First-principles data

K2Y2ZrSe6 (space group C2/m) | r²SCAN+rVV10 | dNN(Zr–Se): 2.72 Å | dNN(Y–Se): 2.85 Å | dNN(K–Se): 3.25 Å
La2MgCo2 (space group P4/mbm) | r2SCAN | shortest Co–Co distance: 2.27 Å | dNN(La–Co): 3.03 Å | dNN(Mg–Co): 3.21 Å